{"formula": "thermal ALD of Ni2Si on Ni-terminated δ-Ni2Si(100) (axes b < a < c) from Ni(Me-amd)2, then SiH3CH3", "case": "doses: 10 Pa for 2 s then 100 Pa for 10 s, with 5 s purges, Me-amd: N,N'-dimethylacetamidinate", "xc": "a mean-field microkinetic model on r2SCAN+rVV10//rev-vdW-DF2 (worse than guessing on published processes)", "remark": "this model missed its lab check; growth from the precursor alone may be false; the precursor already loosens a ligand as it lands; the model has no sink for the precursor's carbon, so any that stays limits growth; saturation is unsure, as dense layers rebuild the surface; unlimited, CVD-like growth from an endless supply of gas, off the film's composition, with solid C favoured; not yet steady", "net Ni growth per cycle (100 °C) [atoms/nm²]": 46, "net Si growth per cycle (100 °C) [atoms/nm²]": 0.24}
{"formula": "thermal ALD of Ni on Ni(111) using Ni(CO)₄ and N₂O", "case": "doses: 10 Pa for 2 s then 100 Pa for 10 s, with 5 s purges", "xc": "a mean-field microkinetic model on rev-vdW-DF2 (worse than guessing on published processes)", "remark": "this model missed its lab check; may miss an oxide, with no Hubbard U; the model has no sink for the precursor's carbon, so any that stays limits growth; unlimited, CVD-like growth from an endless supply of gas, with solid Ni3N (which is unstable to its elements at 300 °C, and so stands for an impure film) favoured", "net Ni growth per cycle (200 °C) [atoms/nm²]": 2200}
{"formula": "Ni(EtCp)2/SiH₂Cl₂ thermal ALD of NiSi on Ni/Si-terminated NiSi(111)", "case": "doses: 10 Pa for 2 s then 100 Pa for 10 s, with 5 s purges", "xc": "a mean-field microkinetic model on optB88-vdW//rev-vdW-DF2 (worse than guessing on published processes)", "remark": "this model missed its lab check; growth from the precursor alone may be false; the model has no sink for the precursor's carbon, so any that stays limits growth; unlimited, CVD-like growth from an endless supply of gas, off the film's composition, with solid C favoured", "net Ni growth per cycle (300 °C) [atoms/nm²]": 0.24, "net Si growth per cycle (300 °C) [atoms/nm²]": 0.00, "net Ni growth per cycle (400 °C) [atoms/nm²]": 8.7, "net Si growth per cycle (400 °C) [atoms/nm²]": 0.00}
{"formula": "thermal ALD of NiAl on Al/Ni-terminated NiAl(110) from Ni(iPr-dad)2, then AlH3(N(CH3)3)", "case": "doses: 10 Pa for 2 s then 100 Pa for 10 s, with 5 s purges, iPr-dad: 1,4-diisopropyl-1,4-diazabutadiene", "xc": "a mean-field microkinetic model on optB88-vdW//rev-vdW-DF2 (worse than guessing on published processes)", "remark": "this model missed its lab check; the model has no sink for the precursor's carbon, so any that stays limits growth; the cycles deposit an excess of the co-reactant's metal, with solid AlN favoured; the co-reactant alone keeps depositing its own metal", "net Ni growth per cycle (200 °C) [atoms/nm²]": 0.00, "net Ni growth per cycle (300 °C) [atoms/nm²]": 0.070}